First-principles data

With ωB97M-V/SMD//B3LYP-D4, we obtain for the first transition state in the aqueous cleavage of the Si-B bond of SiF3-BH3⁻ (a cluster model of boron-doped silicon) by F⁻ (3 further explicit waters, etchant at 1 mol/L, associative path; at this point: Si-O forms and H transfer) (remark: continuum solvation is poor at so high a charge) a Wiberg bond order (WBO) of the silicon–boron bond to the leaving group of 0.97, an intrinsic atomic orbital partial charge on the central silicon atom of 1.69 e, a partial charge on the leaving boron from intrinsic atomic orbital analysis of -0.83 e and a Wiberg index of the developing Si···O bond of 0.35.